Compound; Case; Functional; Remark; Stable charge state for E_F from E_V to E_C in In0.5Ga0.5As [e]
interstitial O near the interface of Al2O3 on cation-terminated In0.5Ga0.5As(001); 9.0 Å into the In0.5Ga0.5As from interface 2, the lower cation-terminated (001) face of In0.5Ga0.5As against Al2O3, bonded to 1 As + 1 Ga at charge 0, bonded to 2 Ga + 2 In at charge -2; HISS; "one site in one model; shallow levels aren't counted"; 0.00